Simulation summary

Rb2Ta(IO3)6 (R-3)
functional: r²SCAN
mean atoms-in-molecules (AIM) charge on Rb: 0.90 e
mean atoms-in-molecules (AIM) charge on Ta: 2.98 e
mean atoms-in-molecules (AIM) charge on I: 2.62 e
mean atoms-in-molecules (AIM) charge on O: -1.14 e

Ca3Pd8Ag (R3m)
functional: r²SCAN
interband imaginary permittivity ε″ at 3 eV: 9.5
interband imaginary permittivity ε″ at 5 eV: 5.0

SrTe3O8 (C2/c)
functional: r²SCAN
hole eff. mass (10° from a): 0.76 m_e
hole effective mass along [010]: 3.4 m_e
mh* (10° from c*): 3.8 m_e

CsRbCuAs (Ama2)
functional: HSE06
theoretical Eg: 1.79 eV

C16H10CdCl2N10S2 (P-1)
functional: r2SCAN+rVV10 shifted to the HSE06 gap
photon energy at which the direct absorption coefficient reaches 1 μm⁻¹: 4.39 eV
theoretical onset energy in excess of the band gap Eg: 0.66 eV
photon energy at which the direct absorption coefficient reaches 10 μm⁻¹: 4.52 eV
optical absorption coefficient for vertical transitions at a wavelength of 589 nm: 0.00 per μm
η_max of an ideal 0.5 μm thick solar cell (direct transitions only): 0.1 %

anti-bixbyite Mg3Sb2
functional: r2SCAN+rVV10
EFG Vzz (Mg): -0.70 ×10²¹ V/m²
electric field gradient asymmetry η at the magnesium nucleus: 0.97
size of the Mg NMR quadrupolar coupling CQ: 3.36 MHz
highest zero-field quadrupole resonance frequency of the Mg nuclei: 0.892 MHz

Zr5Zn3 (Cmmm)
functional: r²SCAN
interband imaginary permittivity ε″ at 0.5 eV: 77
interband imaginary permittivity ε″ at 0.75 eV: 58
interband imaginary permittivity ε″ at 1 eV: 47
interband imaginary permittivity ε″ at 1.25 eV: 40
interband imaginary permittivity ε″ at 1.5 eV: 31
interband imaginary permittivity ε″ at 2 eV: 21

Hf4C2TeS (P-6m2)
functional: r²SCAN
real relative permittivity (n² − k²) at 633 nm: -2.4
absorptive part ε2 of the complex permittivity for 633 nm light: 14

La3YIr2 (C2/m)
functional: r²SCAN
mean atomic volume: 31.3 Å^3/atom

MgGa2Bi (P4/mmm)
functional: r²SCAN
interband imaginary permittivity ε″ at 0.5 eV: 92
interband imaginary permittivity ε″ at 0.75 eV: 65
interband imaginary permittivity ε″ at 1 eV: 42
interband imaginary permittivity ε″ at 1.25 eV: 36
interband imaginary permittivity ε″ at 1.5 eV: 43
interband imaginary permittivity ε″ at 2 eV: 31

Sr2Ga3Al4Ge (P-4m2)
functional: r²SCAN
interband imaginary permittivity ε″ at 3 eV: 21
interband imaginary permittivity ε″ at 5 eV: 5.0

KCeSeS (R3m)
functional: r2SCAN+rVV10
E_above_hull: 45 meV per atom
atomisation energy per atom: 4.80 eV per atom
density ρ: 4.03 g cm⁻³